When an isolated pair of neutral Si and Au atoms (lowest electronic state found, relative to the separate atoms) is calculated with scalar-relativistic Hartree-Fock (remark: not checked against measurements), the interaction energy at a separation of 0.6 Å is 887.7 eV, the interaction energy at a separation of 0.7 Å is 529.1 eV, the interaction energy at a separation of 0.8 Å is 329.1 eV, the interaction energy at a separation of 0.9 Å is 206.2 eV, the interaction energy at a separation of 1 Å is 128.4 eV and the interaction energy at a separation of 1.1 Å is 80.31 eV.

When a free pair of neutral sodium and tantalum atoms (lowest state found, referenced to the free atoms) is calculated with scalar-relativistic Hartree-Fock (remark: not checked against measurements; lacks spin-orbit coupling, which matters here), the interaction energy at a separation of 1.5 Å is 13.69 eV, the interaction energy at a separation of 1.6 Å is 9.693 eV, the interaction energy at a separation of 1.8 Å is 5.275 eV, the interaction energy at a separation of 2 Å is 3.134 eV, the interaction energy at a separation of 2.2 Å is 1.764 eV and the interaction energy at a separation of 2.4 Å is 0.950 eV.

We ran scalar-relativistic ωB97M-V on a free pair of neutral scandium and zirconium atoms (lowest state found, referenced to the free atoms) (remark: not checked against measurements) and found that its interaction energy at a separation of 0.25 Å is 8893.6 eV, its interaction energy at a separation of 0.3 Å is 5877.7 eV, its interaction energy at a separation of 0.35 Å is 4057.5 eV, its interaction energy at a separation of 0.4 Å is 2792.8 eV, its interaction energy at a separation of 0.45 Å is 1991.2 eV and its interaction energy at a separation of 0.5 Å is 1467.7 eV.

When an isolated pair of neutral Fe and Kr atoms (lowest electronic state found, relative to the separate atoms) is calculated with scalar-relativistic PBE0 (remark: not checked against measurements), the interaction energy at a separation of 0.25 Å is 9658.4 eV, the interaction energy at a separation of 0.3 Å is 6375.5 eV, the interaction energy at a separation of 0.35 Å is 4277.9 eV, the interaction energy at a separation of 0.4 Å is 2920.6 eV, the interaction energy at a separation of 0.45 Å is 2073.2 eV and the interaction energy at a separation of 0.5 Å is 1522.3 eV.

We ran scalar-relativistic CCSD(T) on an isolated pair of neutral Sr and La atoms (lowest electronic state found, relative to the separate atoms) (remark: not checked against measurements; less sure, as one determinant describes the pair poorly) and found that its interaction energy at a separation of 0.5 Å is 3005.8 eV, its interaction energy at a separation of 2.4 Å is 2.157 eV, its interaction energy at a separation of 2.6 Å is 1.208 eV, its interaction energy at a separation of 2.8 Å is 0.683 eV and its interaction energy at a separation of 3 Å is 0.334 eV.

When a free pair of neutral oxygen and selenium atoms (lowest state found, referenced to the free atoms) is calculated with scalar-relativistic r²SCAN (remark: not checked against measurements), the interaction energy at a separation of 0.15 Å is 9131.8 eV, the interaction energy at a separation of 0.2 Å is 5240.9 eV, the interaction energy at a separation of 0.25 Å is 3358.4 eV, the interaction energy at a separation of 0.3 Å is 2246.8 eV, the interaction energy at a separation of 0.35 Å is 1525.5 eV and the interaction energy at a separation of 0.4 Å is 1064.4 eV.

We ran scalar-relativistic ωB97M-V on a free pair of neutral oxygen and calcium atoms (lowest state found, referenced to the free atoms) (remark: not checked against measurements) and found that its interaction energy at a separation of 1.4 Å is -0.531 eV and its interaction energy at a separation of 1.5 Å is -2.405 eV.

We ran scalar-relativistic CCSD(T) on an isolated pair of neutral Ag and Cs atoms (lowest electronic state found, relative to the separate atoms) (remark: not checked against measurements) and found that its interaction energy at a separation of 1 Å is 292.3 eV, its interaction energy at a separation of 1.1 Å is 185.1 eV, its interaction energy at a separation of 1.2 Å is 118.7 eV, its interaction energy at a separation of 1.3 Å is 77.30 eV, its interaction energy at a separation of 1.4 Å is 50.95 eV and its interaction energy at a separation of 1.5 Å is 33.82 eV.